Calculated properties

Ba2SiO2S2(010) [P21/m, monoclinic] (film thickness 9.1 Å) was studied in GGA-PBEsol, where its calculated band gap equals 3.19 eV. Within r²SCAN, the (110) surface of Fe3Pd5 [P4/mmm] (3.8 Å film) is found to have a density of states within about 0.2 eV of the Fermi level of 0.811 states/eV per atom, a spin polarisation near the Fermi level of -56.10 % and a largest spin moment on one atom of 3.390 μB. Ni2AuSn4(10-11) [R-3m, rhombohedral] (film thickness 10.9 Å) was studied in HSE, where its work function equals 4.41 eV. A Vac(V)⁰ center (site 1 of 3) in V5Cr [Cmmm, orthorhombic] (Cr-rich limit, 24-atom supercell) was studied in LDA (remark: doubtful: it includes the strain energy of another functional's geometry), where its formation energy equals 3.80 eV.